Computed values

Compound	Symmetry	Method	Minimum nearest-neighbour distance for Ta [Å]
scandium tantalate (ScTaO4)	C2/c	GGA-PBEsol	1.881
M-yttrium tantalate	-	GGA-PBEsol	1.865